We ran RPBE on Zn at the (21-31) twin boundary in hcp Ru (one solute atom per 0.93 nm²) (remark: the same calculation in r2SCAN missed its lab check) and found that its segregation energy at the preferred site with respect to the substitutional position in bulk Ru (negative = exothermic) is -0.62 eV.
We ran PBEsol on HSE06 geometries on a substitutional Si impurity at the Hf site adjacent to a substitutional Si impurity at the Hf site in HfO<sub>2</sub> (hafnium oxide) (Pca2<sub>1</sub>) (defect charge -1, electron spin 1/2, point symmetry ~C1) (remark: this charge is never the stable one; the electron may be partly the host's own) and found that its sum of Hf atomic spin populations is 0.05 electrons, its sum of O atomic spin populations is 0.37 electrons and its sum of Si atomic spin populations is 0.58 electrons.
We ran r²SCAN+rVV10 on rev-vdW-DF2 geometries on an ordered monolayer of the carboxylic acid C7H6O2 (R-COOH → RCOO* + ½ H2, R = phenyl) on clean iridium (111) surface (molecules packed at 5.24 per nm², 2 to a cell) (remark: this kind of calculation missed its lab check; such changes were mostly too negative) and found that its work function difference (coated minus uncoated) is -2.49 eV.
When a pair of substitutional Cu and Cl atoms on the Mo sublattice of Mo (molybdenum) (Im-3m) (108 sites, pair separation 2.40 Å, site-to-site distance 2.73 Å, zero shared host neighbours) is calculated with DFT (r2SCAN), the change in relaxation volume upon pair formation is 1.1 Å^3, the largest displacement among the host lattice atoms is 0.07 angstrom, the partial charge on copper from Bader analysis is -0.30 e, the minimum Cu-Mo distance is 2.52 angstrom, the displacement of Cu from the ideal lattice site is 0.28 angstrom and the partial charge on chlorine from Bader analysis is -0.76 e.
We ran r²SCAN+rVV10 on a Cl atom (in ClSb; bonded to Sb; accepting an H bond from O) of the adsorbed product of the step O-SbCl2* + H → O-SbCl* + HCl (earlier: SbCl3 binds at O-H and loses Cl as HCl) on (101)-oriented α-cristobalite SiO<sub>2</sub> with a single-silanol surface concentration of 4.9 × 10¹⁴ cm⁻² (coverage = 0.61/nm2) (remark: the product may have lower forms) and found that its length of the Cl–Sb bond is 2.41 angstrom, its H···acceptor distance of the hydrogen bond accepted from O is 2.52 angstrom and its z coordinate relative to the highest non-hydrogen atom of the slab without adsorbate is 2.0 angstrom.
When a Zn atom (bonded to 4 O; 3.30 Å from the defect) at interstitial H (charge -1; as H on metal; nearest metals Zn at 1.6 Å, Zn at 1.9 Å, Zn at 2.1 Å, Zn at 3.0 Å and Zn at 3.1 Å) in amorphous In-Zn-O with In:Zn = 1:5 is calculated with DFT (r2SCAN) (remark: not checked against measurements; a learned potential made the glass; usually not the lowest form at this charge; without the cell's charged background, about 0.2 eV higher per unit of positive charge; with the core hole its sign may differ), the Zn 1s binding energy shift in the initial-state approximation, relative to the Zn mean in the pristine film is -0.38 eV and the initial-state Zn 1s core-level shift (CLS) from the same atom's binding energy in the pristine structure is -0.29 eV.
When an In atom (bonded to 5 O; to 6 O without the defect; 3.93 Å from the defect) at an O vacancy holding two H (charge 0; as two H on metals; the missing O was bonded to 2 In and 2 Ga; nearest metals In at 1.9 Å, Ga at 2.1 Å, In at 2.1 Å, Ga at 2.9 Å and Ga at 3.4 Å) in amorphous In-Ga-O with In:Ga = 2:1 is calculated with LAK on r²SCAN geometries (remark: such values missed their lab check, which had only other elements; a learned potential made the glass; includes a lasting rearrangement of the glass), the quadrupole coupling constant C_Q of ¹¹⁵In is 244 MHz.
When the band of the O-H stretch of hydrogen-bonded OH bonded to two Al and Hf (2 modes per cell) at the reacting site before the step O-H* + O-Hf(OH)3* → (O)2Hf(OH)2* + H2O (earlier: HfCl4 binds at O-H and loses Cl as HCl, then H2O replaces the grafted group's Cl with OH, releasing HCl (three times)) on hydroxylated α-Al<sub>2</sub>O<sub>3</sub>(0001) surface with 15.3 bridging OH groups per nm² (lateral cell size 1.4 nm²) is calculated with DFT-PBEsol, the avg. bond length (stretching bonds) is 0.999 angstrom.
When the reaction Si-C + CH3OH → Si-OCH3 + H-C of one molecule with one Si-C bond in amorphous SiOCN with 11 at.% H (Si<sub>40</sub>O<sub>40</sub>N<sub>18</sub>C<sub>10</sub>H<sub>14</sub> model) (at one 1.98 Å bond picked for a low transition state and for a low product, with the attacked Si bonded to 2 O, 1 N and 1 C, and the leaving C to 2 H and 2 Si at angles of 97°, 109° and 140° to the bond, in the product) is calculated with r²SCAN+rVV10 (remark: the glass is a bond-switching model), the net Bader charge of the silicon atom under attack is 3.23 e, the partial charge (Bader) on the leaving C is -0.80 e, the Bader charge on the O atom of the molecule is -1.40 e and the Bader charge on the transferred H atom is 0.08 e.
We ran HSE06 on r²SCAN+rVV10 geometries on polar orthorhombic (Pca21) ZrO2 with Sr on 6.25% of the cation sites and Ta on 12.5% of the cation sites (stress-free, one quasi-random Zr26Ta4Sr2O64 cell, uniform polarization reversal through the tetragonal structure) (remark: the tetragonal structure is distorted) and found that its calculated E<sub>gap</sub> (at the transition state) is 5.20 eV.
When an interstitial S atom in Ta (tantalum) (Im-3m) (in 1 bar H<sub>2</sub>S + 1 bar H<sub>2</sub>, provided no compound precipitates) is calculated with RPBE on rescaled r²SCAN geometries (remark: not checked against measurements), the log10 of the sulfur solubility (atoms per host atom) at 100 °C is -6.1, the log10 of the sulfur solubility (atoms per host atom) at 400 °C is -4.5 and the log10 of the sulfur solubility (atoms per host atom) at 800 °C is -3.6.
When the elementary reaction cyclo[CH<sub>2</sub>CH<sub>2</sub>CH<sub>2</sub>CH<sub>2</sub>CH<sub>2</sub>]_ads → cyclo[CH<sub>2</sub>CH<sub>2</sub>CH<sub>2</sub>CH<sub>2</sub>CH]_ads + H_ads over Si/Ti-terminated C54-type TiSi<sub>2</sub>(131) (axis setting a < b < c) is calculated with rev-vdW-DF2 (remark: not checked against measurements), the reaction energy at infinite separation of the adsorbed species is 0.12 eV.